| crystal | space group | theory | mean distance from the Bi site to its 2 nearest neighbours [Å] |
|---|---|---|---|
| BiP4TaO10 | Pc | DFT (PBE) | 2.164 |